Calculated properties

rhombohedral Ba3Mg3SbAs2H3 (R3)
functional: PBEsol
energy of formation: -0.82 eV/atom